When the aqueous oxidation of the Ge-H bond of GeH(GeH3)2-H (a cluster model of germanium) by HO2⁻ (4 further explicit waters, etchant at 1 mol/L, one-step oxidation) is calculated with ωB97M-V/SMD//B3LYP-D4 (remark: this method missed its lab check), the Gibbs energy of the reactant complex relative to the separated reactants (25 °C) is 16.3 kJ/mol and the Gibbs energy of the product complex relative to the separated reactants (25 °C) is -332.2 kJ/mol.
We ran ωB97M-V//r²SCAN+rVV10 on adsorption structure of ClF3 on bare, non-hydroxylated m-HfO2(-111) (coverage 0.76 per nm², intact) (remark: not checked against measurements; at best metastable, as a reacted form is lower in r2SCAN+rVV10) and found that its adsorption energy (negative if bound) is -1.32 eV.
When the elementary step Ti(NH3)Br* → Ti(NH2)Br* + H* at the N/Ti-terminated (100) surface of TiN is calculated with harmonic transition-state theory on RPBE//rev-vdW-DF2, the log10 of the forward rate constant in s⁻¹ (200 °C) is 6.0, the log10 of the forward rate constant in s⁻¹ (300 °C) is 7.0, the log10 of the forward rate constant in s⁻¹ (400 °C) is 7.7 and the log10 of the backward rate constant in s⁻¹ (300 °C, per site at unit coverages) is 0.9.
We ran PBEsol on r²SCAN+rVV10 geometries on Nb-for-Ti substitution at the (110) 180° domain wall of tetragonal PbTiO3 (with a and b clamped to SrTiO3, charge +1, defect at (0.5, 0.5, 0.5) of the non-polar parent's cell, one defect per 91 Å² of wall) (remark: not checked against measurements; uncorrected for its images' field, which can attract the wall) and found that its binding energy to the wall (positive if they attract) is 0.054 eV and its size of its energy difference between the two domains is 0.000 eV.
When the elementary step COOH* + * → COH* + O* on Co(0001) is calculated with harmonic transition-state theory on rev-vdW-DF2 (remark: this method missed its lab check on barriers), the log10 of the forward rate constant in s⁻¹ (200 °C) is 3.8, the log10 of the forward rate constant in s⁻¹ (300 °C) is 5.3, the log10 of the forward rate constant in s⁻¹ (400 °C) is 6.4 and the log10 of the backward rate constant in s⁻¹ (300 °C, per site at unit coverages) is 0.6.
We ran r²SCAN+rVV10 on the reaction P=O + H2O → P(OH)-OH of one molecule with one P=O bond in BPSG oxide with atomic ratios B/Si = 3/14 and P/Si = 2/14 (simulation cell Si28B6P4O75) (at one 1.45 Å bond picked as typical, with the attacked P bonded to O at 1.45, O at 1.57, O at 1.57 and O at 1.58 Å, and the double bond's O to P at 1.45 Å, the 2nd of 2 such, in the product) (remark: the glass is a bond-switching model) and found that its distance from the attacked P to the double bond's O is 1.59 Å, its distance from the attacked P to the molecule's O is 1.67 Å, its distance from the molecule's O to the transferred H is 2.04 Å and its distance from the double bond's O to the transferred H is 0.97 Å.
When the reaction Hf(NMe2)4 → C8H23HfN4* + H* (by C-H scission; Hf(NMe2)4 = tetrakis(dimethylamido)hafnium) at a full inhibitor layer of iodoethane (bound by EtI → C2H4* + I* + ½ H2; 2.5 per nm²) on bare (0001) face of ruthenium (1.57 nm² cell, gas at 10 Pa) is calculated with transition-state theory on rev-vdW-DF2//r²SCAN+rVV10 (remark: not checked against measurements; with estimated vibrations), the Arrhenius activation energy of the reaction from the adsorbed state (250 °C) is 0.62 eV, the log10 of the rate constant of the reaction from the adsorbed state in s⁻¹ (250 °C) is 2.7, the log10 of the reverse rate constant in s⁻¹ (250 °C) is 10.8 and the log10 of the reaction probability per collision (250 °C) is -9.7.
When a C atom (bonded to 3 H and Ga, and to Al of the surface) of intact adsorbed GaMe3 on bare, unpassivated (0001) surface of the α polymorph of Al2O3 (coverage 0.73 per nm²) is calculated with HSE06 ΔSCF on r²SCAN+rVV10 geometries (remark: not checked against measurements; at best metastable, as a reacted form is lower), the core-level C 1s binding-energy shift (relative to C bonded to 3 H and Ga in gaseous GaMe3) is 0.02 eV.
When one Ar atom in AlN in the amorphous state (at one cell's lowest site, centred 2.49 Å from the nearest atom of the undisturbed glass, closest contact Ar to Al 2.58 Å) is calculated with r²SCAN on r²SCAN+rVV10 geometries (remark: not checked against measurements; a learned potential made the glass), the solution energy (from the free gas, negative if bound) is 1.93 eV.
When gaseous SeO2F (name: fluorodioxoselenium) is calculated with B2GP-PLYP-D3(BJ)//ωB97X-D3(BJ), the adiabatic electron affinity is 4.41 eV.
When the transition state in the aqueous cleavage of the Si-Si bond of SiH2(SiH3)-SiH3 (a cluster model of silicon) by HCl (3 further explicit waters, etchant at 1 mol/L, its parts already together, direct path with no adduct; at this point: Si-Cl forms, Si-Si breaks and H transfer) is calculated with ωB97M-V/SMD//B3LYP-D4, the Si-Si Wiberg bond order (bond to the leaving group) is 0.15, the intrinsic atomic orbital charge on the central Si is 0.56 e, the intrinsic atomic orbital charge on the leaving Si is -0.12 e and the Si-Cl Wiberg bond order (forming bond) is 0.75.
When gas-phase fragmentation of the SiF3(OH)⁻ anion to SiF2(OH)⁻ and atomic fluorine is calculated with ωB97M-V//ωB97X-D3(BJ) (remark: not checked against measurements; the ion is at best metastable), the dissociation energy at 0 K is 4.22 eV.
When a substitutional aluminum atom complexed with interstitial oxygen in diamond cubic silicon (in its lowest form at each charge) is calculated with r²SCAN, the relaxation volume (charge +1, Fermi level at the valence band top) is 8.9 Å³, the relaxation volume (charge +1, Fermi level at the conduction band bottom) is 6.0 Å³, the slope of the formation energy with tensile biaxial strain in the (001) plane (charge +1, Fermi level at the valence band top, minimum over orientations) is -140 meV/%, the slope of the formation energy with tensile biaxial strain in the (001) plane (charge +1, Fermi level at the valence band top, maximum over orientations) is 76 meV/%, the slope of the formation energy with tensile strain under uniaxial stress along [110] (charge +1, Fermi level at the valence band top, minimum over orientations) is -70 meV/% and the slope of the formation energy with tensile strain under uniaxial stress along [110] (charge +1, Fermi level at the valence band top, maximum over orientations) is 141 meV/%.
We ran r²SCAN+rVV10 on a surface Si atom (bonded to 3 Co and Si, and to N of the adsorbate; 0.1 Å above the adsorbate-free surface's top heavy atom) beside reacted SiH3(NEt2) (split into C4H12NSi (on Co and Si) and H (on Co and Si)) on clean Si-Co-Si trilayer-terminated CoSi2(111) (coverage 0.91 per nm²) (remark: other products may be lower) and found that its shortest bond length Si-Co is 2.27 Å, its longest bond length Si-Co is 2.32 Å, its bond length Si-Si is 2.61 Å and its bond length Si-N (to the adsorbate) is 1.97 Å.
We ran scalar-relativistic r²SCAN on a two-atom system of uncharged Mn and Cd in free space (lowest electronic state found, spin-unrestricted) and found that its net number of unpaired spins (2.4 Å apart) is 5, its net number of unpaired spins (2.6 Å apart) is 5, its net number of unpaired spins (2.8 Å apart) is 5 and its net number of unpaired spins (3 Å apart) is 5.
We ran LAK on r²SCAN geometries on a Zn atom (bonded to 4 O at 1.97 to 2.03 Å) in amorphous In-Ga-Zn oxide (In:Ga:Zn = 2:1:2) (defect-free, quenched sample 2) (remark: such values missed their lab check; a learned potential made the glass) and found that its quadrupole coupling C_Q of ⁶⁷Zn is 13.1 MHz.
We ran PBE0-D3(BJ)//ωB97X-D3(BJ) on the gas-phase dissociative ionization e⁻ + SiMe2(NHMe) → SiMe2⁺ + NHMe + 2 e⁻ (remark: not checked against measurements) and found that its thermochemical threshold energy at 0 K is 10.80 eV.
When the gas-phase ion-pair formation e⁻ + RhCp(C4H6) → Rh(C4H6)⁺ + Cp⁻ + e⁻ (ligand: butadiene) is calculated with r²SCAN-D4//ωB97X-D3(BJ) (remark: not checked against measurements), the thermochemical threshold energy at 0 K is 8.88 eV.
We ran transition-state theory on ωB97M-V on the gas-phase reaction Ag(OtBu) → Ag(OH) + Me2C=CH2 (remark: not checked against measurements; the program warned about an electronic state) and found that its log10 of the high-pressure rate constant in s⁻¹ (200 °C) is -11.5, its log10 of the high-pressure rate constant in s⁻¹ (300 °C) is -7.1 and its log10 of the high-pressure rate constant in s⁻¹ (400 °C) is -4.0.
When the elementary step SiH3CH3* → CH3* + SiH3* on NiSi(111) with mixed Ni/Si termination is calculated with RPBE//rev-vdW-DF2 (remark: not checked against measurements), the reaction energy (each species adsorbed separately) is -1.14 eV.
When an O atom (bonded to 2 In and 1 Ga; 3.49 Å from the defect) at an O vacancy holding one H (charge +1; as H on metal; the missing O was bonded to 4 In; nearest metals In at 2.1 Å, In at 2.2 Å, In at 2.3 Å, In at 3.0 Å and Ga at 3.3 Å) in amorphous In-Ga oxide (In:Ga = 3:1) is calculated with HSE06 on r²SCAN geometries (remark: such values missed their lab check; a learned potential made the glass), the quadrupole coupling C_Q of ¹⁷O is -4.02 MHz.
We ran HSE on substitutional gold on the zirconium site in baddeleyite (zirconium oxide) (in its lowest form at each charge) (remark: not checked against measurements) and found that its transition level above valence band (+2/+1) is 0.35 eV, its pressure coefficient of the transition level's height above the valence band (+2/+1) is -6 meV/GPa and its pressure coefficient of the transition level's depth below the conduction band (+2/+1) is 3 meV/GPa.
When a Ga atom (bonded to 4 O; 3.52 Å from the defect) at an O vacancy holding one H (charge +1; as H on metal; the missing O was bonded to 1 In, 1 Ga and 1 Zn; nearest metals Ga at 1.7 Å, Zn at 1.9 Å, In at 2.9 Å, Zn at 3.5 Å and Ga at 3.5 Å) in amorphous multicomponent oxide with In, Ga and Zn cations in a mole ratio of 1:2:1 is calculated with r²SCAN (remark: such values missed their lab check; a learned potential made the glass; includes a lasting rearrangement of the glass), the quadrupole coupling C_Q of ⁷¹Ga is 7.9 MHz and the field-gradient asymmetry η is 0.76.
When the gas-phase reaction Ge(NH2)(NMe2)3 → Ge(NH2)(NMe2)2 + NMe2 is calculated with ωB97M(2)//PBE0-D3(BJ) (remark: not checked against measurements), the bond dissociation enthalpy at 298 K is 316.0 kJ/mol.